formula, case, theory, remark, "change in ionization potential relative to the bare film (from the bulk VBM, averaged over both surfaces) [eV]"
unsupported 6-cation-layer ZrO₂ (110) slab cleaved from the tetragonal P42/nmc phase, "Miller indices referred to a 3.6 × 3.6 × 5.2 Å cell, NH substituted for O, 1 per 26 Å² surface cell on each side", HSE06 on r2SCAN+rVV10 geometries, not checked against measurements; the bare film is only metastable; it may have no barrier to the lower form; sensitive to the arrangement of H; only metastable, -0.98
"slab model of the monoclinic Hf₀.₅Zr₀.₅O₂ (110) surface (P21/c, free-standing, 8 cation layers)", "Hf/Zr alternating plane by plane, after adsorption of 3 HF per side per 38 Å² cell", one-shot HSE06 on r2SCAN+rVV10 orbitals and geometries, not checked against measurements; sensitive to the arrangement of H, 1.89
a free-standing (111) film of 5 cation layers cut from monoclinic (P21/c) HfO2, with 3 HCl taken up on each face per 49 Å² cell, one-shot HSE06 on r2SCAN+rVV10 orbitals and geometries, not checked against measurements; sensitive to the arrangement of H, 1.69
"GaN (110) slab, free-standing, with 10 cation monolayers, taken from bulk zinc blende (F-43m) GaN", "planes indexed in a 4.5 × 4.5 × 4.5 Å lattice, (2×2) surface mesh, loading of 6 H₂O/57 Å² on each face", one-shot HSE06 on r2SCAN+rVV10 orbitals and geometries, not checked against measurements; some molecules are loosely bound and turn easily; sensitive to the arrangement of H, -0.94